PBEsol on r²SCAN geometries run on trigonal CW2 (space group P-31m, #162), substitutional Ge impurity at the W site (GeW) (remark: not checked against measurements) finished: solution energy (against bulk Ge and bulk W) = 2.82 eV
r2SCAN meta-GGA run on V₂N (space group P3̄1m, #162), Ag dopant on a N site, energetically preferred site among the inequivalent ones (remark: not checked against measurements) finished: solution energy (against bulk Ag and N2) = 8.97 eV
RPBE on r²SCAN geometries run on an extra Y atom in amorphous W39Si23N38, relaxed from the largest voids, mean over sites (remark: not checked against measurements; a learned potential made the glass; an estimate, as the glass settled further at some sites; the glass settled further at some sites) finished: solution energy (against bulk Y) = -2.07 eV
RPBE on r²SCAN geometries run on cubic RuSi (space group Pm-3m, #221), substitutional Ge impurity at the Si site (GeSi), element-rich limits at μi = μi(pure element) or where a vacancy formation energy reaches zero, other compounds neglected (remark: not checked against measurements) finished: solution energy (Ru-rich, Ge from bulk Ge) = 0.43 eV, solution energy (Si-rich, Ge from bulk Ge) = 0.90 eV
optB86b-vdW on r²SCAN geometries run on cubic CTa (space group Fm-3m, #225), interstitial Mg atom (Mg(i)) (remark: not checked against measurements) finished: solution energy (against bulk Mg) = 9.64 eV
r2SCAN meta-GGA run on hexagonal AlCTi2 (space group P6_3/mmc, #194), one F atom captured by the Ti monovacancy, F coordinated by 3 Ti, one Al displaced from its lattice site onto the Ti sublattice, vacancy formation energy included, referenced to F2 gas and elemental Ti (remark: not checked against measurements) finished: solution energy (without zero-point energy) = -0.58 eV, solution energy (with zero-point energy) = -0.56 eV
optB86b-vdW on r²SCAN geometries run on hexagonal NTa (space group P-6m2, #187), substitutional Pd impurity at the N site (PdN) (remark: not checked against measurements) finished: solution energy (against bulk Pd and N2) = 9.97 eV
r2SCAN meta-GGA run on cubic Al2Pt (space group Fm-3m, #225), substitutional Li impurity at the Pt site (LiPt), element-rich limits at μi = μi(pure element) or where a vacancy formation energy reaches zero, other compounds neglected (remark: not checked against measurements) finished: solution energy (Pt-rich, Li from bulk Li) = 3.73 eV, solution energy (Al-rich, Li from bulk Li) = 0.83 eV
PBEsol on r²SCAN geometries run on TaB2 (space group P6/mmm), Mn on Ta's site (remark: not checked against measurements) finished: solution energy (against bulk Mn and bulk Ta) = 1.23 eV
PBEsol on r²SCAN geometries run on Nb2N (space group P-31m), Cd on Nb's site, rich limits set by the pure elements or spontaneous vacancies, ignoring other compounds (remark: not checked against measurements) finished: solution energy (Nb-rich, Cd from bulk Cd) = 3.18 eV, solution energy (N-rich, Cd from bulk Cd) = 1.57 eV
PBEsol on r²SCAN geometries run on HfC (space group Fm-3m), Zr on Hf's site (remark: not checked against measurements) finished: solution energy (against bulk Zr and bulk Hf) = 0.16 eV
r2SCAN meta-GGA run on tetragonal Si2W (space group I4/mmm, #139), interstitial H atom (H(i)), lowest-energy site, H coordinated by 2 Si and 2 W, relative to gas-phase H2 (remark: not checked against measurements) finished: solution energy (without zero-point energy) = 1.47 eV, solution energy (with zero-point energy) = 1.55 eV
PBEsol on r²SCAN geometries run on RuTi (space group Pm-3m), Mn on Ru's site (remark: not checked against measurements) finished: solution energy (against bulk Mn and bulk Ru) = 0.64 eV
r2SCAN meta-GGA run on hexagonal B2Zr (space group P6/mmm, #191), substitutional Ge impurity at the Zr site (GeZr) (remark: not checked against measurements; may not be converged with the cell's size) finished: solution energy (against bulk Ge and bulk Zr) = 6.62 eV
DD-PBE0 on r²SCAN geometries run on extra Ag atom in borosilicate glass with four B to 15 Si, charge +1, Fermi level at the gap centre, ⟨lowest-energy site⟩ averaged over the simulation cells (remark: not checked against measurements; the glass is a bond-switching model) finished: solution energy (against a free Ag atom) = -1.44 eV
RPBE on r²SCAN geometries run on OsAl (space group Pm-3m), Re on Al's site (remark: not checked against measurements) finished: solution energy (against bulk Re and bulk Al) = 0.91 eV